Computed values

Task: estimate the PET-OMat-S (machine-learned potential) result for ordered In0.5Al0.5P0.5As0.5 (space group No. 160) (+2% (0001) biaxial strain).
Answer: E_strained − E_unstrained 7.883 meV/atom and direction-averaged in-plane stress σ_ip (positive for tension) 2.443 GPa

Q: What does DFT (PBEsol) give for BaCdSb2 (space group No. 139) (-3% (001) biaxial strain)?
A: The E_strained − E_unstrained is 17.41 meV/atom and the direction-averaged in-plane stress σ_ip (positive for tension) is -3.136 GPa.

Task: estimate the DFT (r2SCAN) result for GaB5As6 (space group Pmm2) (-2% uniaxial strain along [001]).
Answer: E_strained − E_unstrained 4.136 meV/atom and uniaxial stress (tension positive) -4.305 GPa

Task: estimate the DFT (PBEsol) result for zinc-blende InAs (space group F-43m) (+2.4% biaxial strain in the (111) plane, other dimensions held).
Answer: E_strained − E_unstrained 12.54 meV/atom and direction-averaged in-plane stress σ_ip (positive for tension) 2.856 GPa

Q: What does DFT (LDA) give for Sb2STe2 (space group No. 160) (+0.5% (0001) biaxial strain)?
A: The E_strained − E_unstrained is 0.378 meV/atom and the direction-averaged in-plane stress σ_ip (positive for tension) is 0.423 GPa.

Task: estimate the DFT (PBEsol) result for Bi2Al4O9 (space group Pbam) (+4.5% shear strain between [001] and [010]).
Answer: E_strained − E_unstrained 6.147 meV/atom and shear stress 3.650 GPa

Task: estimate the rigid-ion Morse (force field) result for Al2O3 (space group No. 148) ([1-100], [0001] shear strain component = +3%).
Answer: E_strained − E_unstrained 2.317 meV/atom and shear stress 2.860 GPa

Q: What does PET-OMat-S (machine-learned potential) give for AgAlSb4O12 (space group No. 10) ([100], [010] shear strain component = +2.25%)?
A: The E_strained − E_unstrained is 0.715 meV/atom and the shear stress is 0.835 GPa.

Q: What does PET-OMat-S+D3(BJ) (machine-learned potential) give for SnO (space group Pmn21) (+1% uniaxial strain along [001], other dimensions held)?
A: The E_strained − E_unstrained is 0.037 meV/atom and the uniaxial stress (tension positive) is 0.093 GPa.

Q: What does PET-OMAD-S (machine-learned potential) give for ordered W0.5Mo0.5N (space group No. 187) ([1-100], [0001] shear strain component = +1.2%)?
A: The E_strained − E_unstrained is 1.394 meV/atom and the shear stress is 3.638 GPa.

Q: What does rev-vdW-DF2 give for Mo3WTe8 (space group Imm2) (+2% biaxial strain in the (010) plane, other dimensions held) (remark: doubtful: two programs disagree under rev-vdW-DF2)?
A: The E_strained − E_unstrained is 9.259 meV/atom.

Q: What does Tersoff (force field) give for WZ GaAs (-2.4% (0001) biaxial strain)?
A: The E_strained − E_unstrained is 11.74 meV/atom and the direction-averaged in-plane stress σ_ip (positive for tension) is -3.569 GPa.

Q: What does PET-OMat-S (machine-learned potential) give for MnCo2 (space group No. 164) (+2% [1-100] uniaxial strain, lateral dimensions fixed)?
A: The E_strained − E_unstrained is 4.219 meV/atom and the uniaxial stress (tension positive) is 5.425 GPa.

Q: What does DFT (PBEsol) give for theta-Al2Cu (+3% biaxial (001) strain at constant perpendicular cell length)?
A: The E_strained − E_unstrained is 19.22 meV/atom and the direction-averaged in-plane stress σ_ip (positive for tension) is 6.684 GPa.

Task: estimate the MACE-MPA-0 (machine-learned potential) result for GaNbC2 (space group No. 186) (-1.5% (11-20) biaxial strain) (remark: doubtful: it relaxed to a cell whose proportions differ from the given one's by over 8%).
Answer: E_strained − E_unstrained 3.652 meV/atom and direction-averaged in-plane stress σ_ip (positive for tension) -3.017 GPa

Q: What does SevenNet-l3i5 (machine-learned potential) give for Nb2CrMnP2 (space group Pmn21) (+1.5% shear strain between [100] and [010])?
A: The E_strained − E_unstrained is 1.207 meV/atom and the shear stress is 1.880 GPa.

Task: estimate the DFT (r2SCAN) result for ordered Zn2Sn0.5Si0.5O4 (space group No. 82) (-1.5% (110) biaxial strain).
Answer: E_strained − E_unstrained 3.133 meV/atom and direction-averaged in-plane stress σ_ip (positive for tension) -2.659 GPa

Q: What does GFN1-xTB (tight binding) give for In2GaN3 (space group No. 156) ([1-100], [0001] shear strain component = +3%)?
A: The E_strained − E_unstrained is 1.246 meV/atom and the shear stress is 0.838 GPa.

Q: What does DFT (PBE) give for ordered Zr0.5Ti0.5O2 (space group No. 119) (-0.8% (001) biaxial strain)?
A: The E_strained − E_unstrained is 1.373 meV/atom and the direction-averaged in-plane stress σ_ip (positive for tension) is -1.960 GPa.

Q: What does MACE-MPA-0 (machine-learned potential) give for WMoO6 (space group Cmm2) (+1% uniaxial strain along [100])?
A: The E_strained − E_unstrained is 0.466 meV/atom and the uniaxial stress (tension positive) is 1.032 GPa.

Task: estimate the PET-OMat-S+D3(BJ) (machine-learned potential) result for ordered Hf0.75Zr0.25SSe (space group No. 156) (+2.4% (0001) biaxial strain).
Answer: E_strained − E_unstrained 11.72 meV/atom and direction-averaged in-plane stress σ_ip (positive for tension) 3.259 GPa

Q: What does DFT (PBE) give for a 2D sheet of ordered W0.5Mo0.5Te2 (-2.4% in-plane biaxial strain)?
A: The E_strained − E_unstrained is 15.05 meV/atom and the mean in-plane stress (σ_xx + σ_yy)/2 (negative in compression) is -2.718 N/m.

Task: estimate the MACE-MPA-0+D3(BJ) (machine-learned potential) result for InSbSe3 (space group No. 160) (+1.5% biaxial (0001) strain at constant perpendicular cell length).
Answer: E_strained − E_unstrained 3.864 meV/atom and direction-averaged in-plane stress σ_ip (positive for tension) 1.556 GPa

Q: What does PET-OMat-S (machine-learned potential) give for LaRu3Si2 (space group No. 191) (-1% (10-10) biaxial strain)?
A: The E_strained − E_unstrained is 3.290 meV/atom and the direction-averaged in-plane stress σ_ip (positive for tension) is -3.192 GPa.

Q: What does PBE+D3(BJ) give for TlInS3 (space group No. 160) (+2% biaxial (0001) strain at constant perpendicular cell length)?
A: The E_strained − E_unstrained is 7.502 meV/atom and the direction-averaged in-plane stress σ_ip (positive for tension) is 2.706 GPa.

Q: What does CHGNet 0.3.0 (machine-learned potential) give for Ag3CuCo2Sn2 (space group No. 38) (uniaxial strain ε = +3% along [100])?
A: The E_strained − E_unstrained is 3.509 meV/atom and the uniaxial stress (tension positive) is 2.190 GPa.

Task: estimate the DFT (LDA) result for PbSiF6 (space group No. 148) (-0.5% (10-10) biaxial strain).
Answer: E_strained − E_unstrained 0.137 meV/atom and direction-averaged in-plane stress σ_ip (positive for tension) -0.221 GPa

Q: What does PET-MAD-S 1.6 (machine-learned potential) give for YSc3Al3N7 (space group No. 160) (+3.6% biaxial (0001) strain at constant perpendicular cell length)?
A: The E_strained − E_unstrained is 42.07 meV/atom and the direction-averaged in-plane stress σ_ip (positive for tension) is 16.70 GPa.

Q: What does r2SCAN+rVV10 give for D019 Ti3Al ([0001], [1-100] shear strain component = +3.6%)?
A: The E_strained − E_unstrained is 4.498 meV/atom and the shear stress is 2.450 GPa.

Q: What does DFT (LDA) give for NaH (space group No. 225) (+2% biaxial (001) strain at constant perpendicular cell length)?
A: The E_strained − E_unstrained is 1.972 meV/atom and the direction-averaged in-plane stress σ_ip (positive for tension) is 1.236 GPa.

Q: What does PET-OMat-S (machine-learned potential) give for FeCo2Si6 (space group No. 164) (+2% [0001] uniaxial strain, lateral dimensions fixed)?
A: The E_strained − E_unstrained is 3.107 meV/atom and the uniaxial stress (tension positive) is 3.822 GPa.

Q: What does PET-OMat-S (machine-learned potential) give for tetragonal Sr3Ru2O7 (-2.25% biaxial (100) strain at constant perpendicular cell length)?
A: The E_strained − E_unstrained is 14.38 meV/atom and the direction-averaged in-plane stress σ_ip (positive for tension) is -8.098 GPa.